First-principles data

formula; symmetry; method; heat of formation [eV/atom]
Hf1 N6 Ta3; No. 11; r²SCAN; -1.39
Hg4 Mn1 Se1 Te4; No. 82; GGA-PBEsol; -0.11
Cd1 Hg2 Se3; No. 9; r²SCAN+rVV10; -0.39
AgBi7Ge8Te20; P1; r²SCAN+rVV10; -0.12